When an In atom (bonded to 6 O; 3.94 Å from the defect) at interstitial H (charge -1; as a hydroxyl; nearest metals Zn at 2.4 Å, Zn at 2.4 Å, In at 2.6 Å, In at 2.7 Å and Zn at 2.7 Å) in amorphous indium zinc oxide with an atomic In:Zn ratio of 1:2 is calculated with HSE06 on r2SCAN geometries (remark: such values missed their lab check, which had only other elements; a learned potential made the glass; it may ionize in a larger cell; metals trap two of the electrons, and in HSE06 such forms are almost never as stable as charge +1; includes a lasting rearrangement of the glass), the ¹¹⁵In nuclear quadrupole coupling constant (C_Q) is 177 MHz. When a surface O atom (bonded to Ga, and to Ta of the adsorbate; level with the adsorbate-free surface's top heavy atom) beside reacted TaCl5 (split into Cl4Ta (on Ga and O) and Cl (on Ga)) on clean (010) surface of β-Ga2O3 (areal coverage of 0.73 per square nanometer) is calculated with r2SCAN on r2SCAN+rVV10 geometries (remark: the surface is metastable, as it has a lower form; other products may be lower), the Q_Bader of O (ground state) is -1.16 e and the Bader charge on O in the core-hole state, including the charge of the hole is -0.74 e. When the ligand redistribution TaH2Br3(g) + BH3(g) → TaH3Br2(g) + BH2Br(g) is calculated with collision-limit rate theory on ωB97M-V//ωB97X-D3(BJ) (remark: not checked against measurements; no saddle was found, and the real rate may be far lower; the pair may be trapped as a complex), the log10 rate constant (upper bound, cm3 molecule-1 s-1, 100 °C, high-P limit) is -16.3, the log10 rate constant (upper bound, cm3 molecule-1 s-1, 200 °C, high-P limit) is -14.4, the log10 rate constant (upper bound, cm3 molecule-1 s-1, 300 °C, high-P limit) is -13.2 and the log10 rate constant (upper bound, cm3 molecule-1 s-1, 400 °C, high-P limit) is -12.4. We ran optB88-vdW on rev-vdW-DF2 geometries on an ordered monolayer of the silanetriol C12H12O3Si (O-H* + R-Si(OH)3 → O-Si(OH)2R* + H2O, R = biphenyl-4-yl) on 4H-SiC(0001), with one OH on each top Si atom (remark: not checked against measurements; on the hexagonally stacked one of this polytype's two terraces; the silanes aren't cross-linked; a small difference, which magnifies errors) and found that its incremental reaction energy per added molecule (3.49 → 4.07 nm⁻², negative if exothermic) is 0.1 eV. When Nb substituting for one Ir atom 2.2 Å beneath the stepped Ir(211) surface is calculated with RPBE on rescaled rev-vdW-DF2 geometries (remark: the same calculation in rev-vdW-DF2 missed its lab check on pure metals), the E_f(Nb_Ir) with respect to solid Nb and Ir is -2.26 eV and the ΔE_seg (this site minus the equivalent site at 4.6 Å depth) is -0.46 eV. When the reaction O-H* + ZrBr4 → O-ZrBr3* + HBr (first ligand exchange) on monoclinic HfO2(-111) bearing 2.3 terminal OH and 2.3 bridging OH per nm² (hydroxylated) (lateral cell size 1.31 nm²) is calculated with r2SCAN+rVV10 (remark: not checked against measurements), the reaction energy from separated reactants to separated products at the most favorable site found is -1.80 eV. We ran harmonic transition-state theory on r2SCAN+rVV10//rev-vdW-DF2 on the reaction between surface-bound AlCl and H that leaves Al and HCl adsorbed on a Ni2Al3(10-11) surface terminated by aluminum (remark: the same calculation in rev-vdW-DF2 missed its lab check on barriers; probably too high; only an estimate, as no saddle converged) and found that its log10 k_fwd (s⁻¹ per site, unit coverages) at 200 °C is -12.0, its log10 k_fwd (s⁻¹ per site, unit coverages) at 300 °C is -7.4, its log10 k_fwd (s⁻¹ per site, unit coverages) at 400 °C is -4.1 and its lg(k_rev/s⁻¹) at 300 °C, site-normalised, unit coverages is 9.7. We ran r2SCAN on r2SCAN+rVV10 geometries on a surface Ge atom (bonded to 3 Ge, and to F of the adsorbate; 0.7 Å below the adsorbate-free surface's top heavy atom) beside intact adsorbed WF6 on adsorbate-free Ge(100) with buckled Ge-Ge dimers in a p(2×2) arrangement (areal coverage of 0.78 per square nanometer) (remark: partly dissociated, with a bond stretched by over 18%) and found that its Q_Bader of Ge (ground state) is 0.44 e and its Bader charge on Ge in the core-hole state, including the charge of the hole is 0.24 e. When Zn-doped AlP (F-43m, 6.25% of Al sites substituted, 1.5×10²¹ cm⁻³) (neutral dopants in a periodic supercell, undoped r2SCAN lattice parameters, without SOC) is calculated with TASK on r2SCAN geometries (remark: the same calculation in HSE06 missed its lab check), the hole conductivity effective mass is 0.655 m0 and the bare free-carrier plasmon energy is 1.79 eV. When interstitial vanadium diffusion in monoclinic zirconium(IV) oxide (path: the lowest for long-range travel along one line, charge +2) is calculated with DD-r2SCAN (remark: a rival form or path lies close; the supercell may bias an open shell's anisotropy; not checked against measurements), the strain derivative of the migration barrier for biaxial strain in the (001) plane (tensile positive) is -93 meV/% and the strain coefficient of the migration energy under uniaxial tension along [100] is -115 meV/%. When interstitial Cl in amorphous In-Ga-Zn oxide (In:Ga:Zn = 1:1:4) (at a site where it rests at charge -1 as a chloride ion, with Cl bonded to Zn at 2.45 Å, Zn at 2.49 Å, Zn at 2.65 Å, Zn at 2.76 Å, Fermi level at the conduction band minimum, against ½Cl2) is calculated with HISS (remark: a learned potential made the glass; not checked against measurements; one site in one model; includes a lasting rearrangement of the glass), the E_f (q = -1) is -1.53 eV. When H diffusion along the bcc W Σ3[1-10](112) STGB is calculated with RPBE (remark: the same calculation in r2SCAN missed its lab check), the excess energy of H on a substitutional site over the most favorable H configuration there is 2.24 eV and the E(H_i) − E(most stable H state there) is 0.00 eV. We ran RPBE//rev-vdW-DF2 on adsorbed HCO on the rhodium (111) surface already bearing 1.9 methylcyclopentadienyl groups per square nanometer (lateral cell area: 1.57 nm²) (remark: the same calculation in rev-vdW-DF2 missed its lab check on clean surfaces) and found that its ΔEf (vs. CH4(g), H2O(g), H2(g)) is 1.97 eV. We ran r2SCAN+rVV10 on the band of the symmetric Si-C stretch of CH3 bonded to Si (mixed with the symmetric Si-O stretch of O bonded to two Si; one mode per cell) at the reacting site before the step O-SiMe3* + MoO2Cl2 → O-MoO2Cl* + SiMe3Cl (earlier: SiMe3(NMe2) binds at O-H and loses NMe2 as HNMe2) on alpha-cristobalite SiO2 (101) surface carrying 4.9 × 10¹⁴ single silanols/cm² (A_cell = 1.6 nm²) (remark: less sure, as it couples to atoms that were held) and found that its band composition (share of the assigned motion) is 72 %. We ran DFT-HSE06 on Au on the Ga site (AuGa) in wurtzite gallium mononitride [P6_3mc, No. 186] (charge 0, spin 1, about Cs symmetry, nucleus: Ga with 4 N at 1.93 to 1.95 Å, 3.32 Å from the atom with the most spin, mean of 2 alike) (remark: the ground state is unsure; the isotropic part lacks core polarization) and found that its smallest-magnitude principal value of the ⁶⁹Ga hyperfine tensor is -28.7 MHz, its middle principal value of A(⁶⁹Ga) by magnitude is -29.4 MHz and its largest-magnitude principal value of the ⁶⁹Ga hyperfine tensor is -30.7 MHz. We ran r2SCAN+rVV10 on one NO molecule in a-As2Se3 (lowest-energy interstitial site of one cell, centre 3.03 Å from the nearest pristine host atom, shortest contact with the host N···As 2.83 Å, static configuration) (remark: a learned potential made the glass; the search can miss sites where the gas takes an electron or reacts) and found that its rigid-host harmonic ω_max of the guest is 1870 cm-1, its harmonic wavenumber ν̃ of the 2nd highest guest mode in a rigid glass matrix is 210 cm-1, its 3rd largest harmonic wavenumber of the guest species with the host immobilized is 160 cm-1, its 4th highest harmonic frequency of the guest (host atoms fixed) is 110 cm-1, its 5th highest harmonic frequency of the guest (host atoms fixed) is 100 cm-1 and its 6th highest harmonic frequency of the guest (host atoms fixed) is 80 cm-1. We ran DFT-r2SCAN on N on O's site next to Ti on Hf's site in HfZrO4 [Pc] (polar orthorhombic phase, Hf and Zr in alternate (001) planes, charge +3, at a 3-fold site of O, C1 symmetry) and found that its mean separation of the defect's nitrogen atom from 2 neighbouring oxygen atoms is 1.445 Å and its total magnetic moment (spin contribution) is 0 Bohr magnetons. We ran r2SCAN+rVV10 on a free-standing (110) film of 6 cation layers cut from rutile (P42/mnm) TiO2 (2×1 cell, bare, doped with 2 La for Ti and 1 O vacancy per 38 Å² cell, dopants in the outermost cation layer) (remark: not checked against measurements) and found that its average effective coordination number of La is 6.2, its mean lanthanum bond length ⟨d⟩ is 2.434 Å, its average Bader charge on the lanthanum atoms is 2.18 e, its minimum La–La separation is 3.73 Å, its minimum distance between La and the oxygen vacancy is 0.68 Å and its mean change in the vectors of bonds distant from the dopant sites is 0.02 Å. When an O atom (bonded to 1 In and 2 Ga; 2.32 Å from the defect) at an O vacancy with one H 3.6 Å away (charge -1; as H on metal; the missing O was bonded to 1 In and 2 Ga; the metals nearest to the vacant site are In at 1.5 Å, Ga at 1.7 Å, In at 2.5 Å, Ga at 3.0 Å and Ga at 3.3 Å) in amorphous indium gallium oxide with an atomic In:Ga ratio of 1:2 is calculated with LAK on r2SCAN geometries (remark: such values missed their lab check; a learned potential made the glass; metals trap two of the electrons, and in HSE06 such forms are almost never as stable as charge +1), the ¹⁷O quadrupole coupling constant (C_Q) is 3.52 MHz. We ran RPBE on r2SCAN+rVV10 geometries on a ferroelectric o-phase (Pca21) HfO2 (111) layer between two grounded Ru (0001) contacts (6 cation planes thick, hcp Ru strained to fit the film, abrupt single-domain model, polarization counted from cubic fluorite, with 1/2 N added for each outermost cation at its top interface, at the top electrode) (remark: the same calculation in r2SCAN+rVV10 missed its lab check; includes any change in the interface's bonding) and found that its change in the interfacial barrier EC − EF on ferroelectric switching (P away from minus toward the electrode) is -0.02 eV. We ran rev-vdW-DF2 on SiH3N(CH3)2 on the Si-terminated (10-12) surface of NbSi2 precovered with 9.1 Cl/nm² (lateral cell area: 1.53 nm²) (remark: the surface itself rearranges; an adsorbed state may be short-lived; the layer has a lower arrangement that the search missed; the search may have missed a lower arrangement of the layer; may include a further rebuilding of the surface) and found that its net Bader charge of the adsorbate is 0.04 e, its work function change upon adsorption, ΔΦ is -0.17 eV and its highest harmonic vibrational frequency of the adsorbate is 3006 cm-1. When the aqueous cleavage of the Al-N bond of Al(OH)F(H2O)-NHAl(OH)2(H2O) (a cluster model of AlN) by F⁻ (3 further explicit waters, etchant at 1 mol/L, a path on which the metal first binds the new group) is calculated with ωB97M-V/SMD//B3LYP-D4 (remark: this method missed its lab check; includes the metal's uptake of water; the metal may hold too few waters; forms with a further bridge, which can be much lower, were left out), the ΔE_elec of the reactant complex vs. separated reactants is -79.6 kJ mol⁻¹, the relative electronic energy of TS1 (Al–F formation and H transfer, separated reactants set to zero) is -70.4 kJ mol⁻¹, the electronic energy change from separated reactants to the intermediate in which the metal has gained a ligand other than water and the bond is still intact is -124.7 kJ mol⁻¹, the electronic energy of the second transition state (Al–N bond breaking) with respect to the isolated reactants is -69.5 kJ mol⁻¹ and the electronic energy of the product complex relative to the isolated reactants is -156.5 kJ mol⁻¹. When one Ti adatom on strained Cu(110) (εxx = εyy = +1.5%) is calculated with RPBE (remark: the same calculation in r2SCAN+rVV10 missed its lab check on metal adatoms; the adatom is metastable, as it's lower once it enters or rearranges the surface), the adatom adsorption energy, E_ads = E(slab+atom) − E(slab) − E(atom) is -3.628 eV. When an ordered alloy with N substituting for 1 of 8 P atoms in indium monophosphide [F-43m, No. 216] (neutral In8P7N supercell, space group F-43m, (111)[11-2] shear, all other stress components relaxed) is calculated with DFT-r2SCAN, the In-P bond length (most elongated bond of this type) under a shear strain of 17.5% is 2.635 Å, the In-P bond length (most elongated bond of this type) under a shear strain of 21% is 2.652 Å, the In-P bond length (most elongated bond of this type) under a shear strain of 24.5% is 2.670 Å, the In-P bond length (most elongated bond of this type) under a shear strain of 28% is 2.692 Å, the In-P bond length (most elongated bond of this type) under a shear strain of 31.5% is 2.715 Å and the In-P bond length (most elongated bond of this type) under a shear strain of 33.2% is 2.729 Å.